Calculated properties

orthorhombic LiFeN (Pmn2_1)
functional: TM
average DOS within approximately ±0.2 eV of the Fermi level: 0.335 states/eV per atom

trigonal BaScP2O8 (P-3m1), neutral missing P atom, calculated in a cell of 36 atoms
functional: LDA
average DOS within approximately ±0.4 eV of the Fermi level: 0.511 states/eV per atom